formula; symmetry; case; method; calculated energy band gap [eV]
Pt2RhGe; Fmmm; -; r2SCAN; 0.0
rhombohedral Zr2Co3Be; R-3m, rhombohedral; -; r2SCAN; 0.0
tetragonal Li2SiN2; I-42d, tetragonal; start: r²SCAN; GW (G₀W₀@r2SCAN); 6.7
rhombohedral KLa3GeS3; R3m, rhombohedral; -; r2SCAN+rVV10; 0.1
trigonal Be(BF4)F; P31c, trigonal; -; r2SCAN; 9.4
trigonal Tl2SnTeBr2; P3m1, trigonal; -; r2SCAN; 1.1
monoclinic MnTiI2Cl2; P2/m, monoclinic; -; r2SCAN+U+rVV10; 2.1
monoclinic Sr2As2O2Se3; C2, monoclinic; -; DD-r2SCANH with spin-orbit coupling; 2.3
monoclinic CoNbO4; C2/m, monoclinic; -; r2SCAN; 1.2
rhombohedral Li2HgO2; R-3m, rhombohedral; -; DD-r2SCANH with spin-orbit coupling; 4.2
orthorhombic SiH3Cl; Cmc21, orthorhombic; -; HSE06+D3; 6.8
tetragonal Ba4Cu3ScO8; I4/mmm, tetragonal; -; r2SCANh; 2.2